Simulation summary

Cl in place of one Si atom 3.5 Å below the Ni-terminated δ-Ni2Si(100) surface, axes b < a < c; rev-vdW-DF2 (remark: metastable, as a structure with a displaced host atom lies lower); Cl z-coordinate relative to the top atoms of the clean slab (positive towards vacuum): -2.92 Å; Δr(Cl) relative to the lattice site: 0.66 Å; Cl–Ni nearest-neighbour distance: 2.22 Å; atoms-in-molecules (AIM) charge of chlorine: -0.53 e; maximum relaxation distance of any host atom: 0.63 Å
atomic Cl on the Ir(111) surface, 1.7 Cl atoms/nm², most stable site; rev-vdW-DF2; Cl z-coordinate relative to the top atoms of the clean slab (positive towards vacuum): 1.89 Å; Cl–Ir nearest-neighbour distance: 2.49 Å; atoms-in-molecules (AIM) charge of chlorine: -0.29 e
Cl in place of one Si atom in the top plane of the Si-terminated MnP-type RhSi(011) surface, chlorine atom shifts off its nominal site on relaxing, crystal axes b < a < c; rev-vdW-DF2 (remark: metastable, as the impurity lies lower away from the site); Cl z-coordinate relative to the top atoms of the clean slab (positive towards vacuum): 1.10 Å; Δr(Cl) relative to the lattice site: 1.68 Å; Cl–Rh nearest-neighbour distance: 2.39 Å; atoms-in-molecules (AIM) charge of chlorine: -0.44 e; maximum relaxation distance of any host atom: 0.20 Å
Al-terminated θ-CuAl2(001) surface with one Al atom at 2.3 Å depth replaced by Cl, Cl shifts off the site during geometry optimization; rev-vdW-DF2 (remark: metastable, as a structure with a displaced host atom lies over 1 eV lower); Cl z-coordinate relative to the top atoms of the clean slab (positive towards vacuum): -3.22 Å; Δr(Cl) relative to the lattice site: 1.22 Å; Cl–Al nearest-neighbour distance: 2.40 Å; Cl–Cu nearest-neighbour distance: 2.81 Å; atoms-in-molecules (AIM) charge of chlorine: -1.03 e; maximum relaxation distance of any host atom: 0.45 Å
one Cl atom filling a single Pt vacancy 4.0 Å beneath the Si-terminated (011) facet of PtSi, chlorine atom shifts off its nominal site on relaxing, crystal axes b < a < c; rev-vdW-DF2 (remark: metastable, as a structure with a displaced host atom lies lower); Cl z-coordinate relative to the top atoms of the clean slab (positive towards vacuum): -4.50 Å; Δr(Cl) relative to the lattice site: 0.84 Å; Cl–Si nearest-neighbour distance: 2.18 Å; atoms-in-molecules (AIM) charge of chlorine: -0.84 e; maximum relaxation distance of any host atom: 0.77 Å
Cl in place of one Ti atom 4.2 Å below the TiN(100) surface; rev-vdW-DF2 (remark: run without spin, though it may be magnetic); Cl z-coordinate relative to the top atoms of the clean slab (positive towards vacuum): -3.60 Å; Δr(Cl) relative to the lattice site: 0.65 Å; Cl–N nearest-neighbour distance: 2.19 Å; Cl–Ti nearest-neighbour distance: 2.41 Å; atoms-in-molecules (AIM) charge of chlorine: -0.45 e; maximum relaxation distance of any host atom: 0.73 Å
Cl in place of one Si atom 0.6 Å below the Si-terminated hexagonal MoSi2(10-11) surface, Cl shifts off the site during geometry optimization; rev-vdW-DF2; Cl z-coordinate relative to the top atoms of the clean slab (positive towards vacuum): 0.25 Å; Δr(Cl) relative to the lattice site: 1.42 Å; Cl–Mo nearest-neighbour distance: 2.46 Å; atoms-in-molecules (AIM) charge of chlorine: -0.57 e; maximum relaxation distance of any host atom: 1.04 Å
atomic Cl on the Si-terminated tetragonal WSi2(112) surface, 1.2 Cl atoms/nm², most stable site; rev-vdW-DF2; Cl z-coordinate relative to the top atoms of the clean slab (positive towards vacuum): 2.18 Å; Cl–Si nearest-neighbour distance: 2.10 Å; atoms-in-molecules (AIM) charge of chlorine: -0.72 e
atomic chlorine incorporated interstitially just below the (111)-oriented Cu surface, areal chlorine concentration 2.0 nm⁻², lowest-energy configuration with the atom 2.15–4.3 Å below the surface; rev-vdW-DF2 (remark: a whole plane shifted sideways, so it may depend on the slab's size; metastable, as a structure with a displaced host atom lies lower); Cl z-coordinate relative to the top atoms of the clean slab (positive towards vacuum): -2.10 Å; Cl–Cu nearest-neighbour distance: 2.30 Å; atoms-in-molecules (AIM) charge of chlorine: -0.53 e
Cl in place of one Si atom 4.6 Å below the Si/Ti-terminated C54-TiSi2(131) surface, axes a < b < c; rev-vdW-DF2; Cl z-coordinate relative to the top atoms of the clean slab (positive towards vacuum): -4.53 Å; Δr(Cl) relative to the lattice site: 0.06 Å; Cl–Ti nearest-neighbour distance: 2.49 Å; Cl–Si nearest-neighbour distance: 2.79 Å; atoms-in-molecules (AIM) charge of chlorine: -0.80 e; maximum relaxation distance of any host atom: 0.38 Å
Cl-doped Ru(10-11) (one substitutional dopant, site 4.4 Å below the surface); rev-vdW-DF2; Cl z-coordinate relative to the top atoms of the clean slab (positive towards vacuum): -4.12 Å; Δr(Cl) relative to the lattice site: 0.53 Å; Cl–Ru nearest-neighbour distance: 2.32 Å; atoms-in-molecules (AIM) charge of chlorine: -0.42 e; maximum relaxation distance of any host atom: 0.12 Å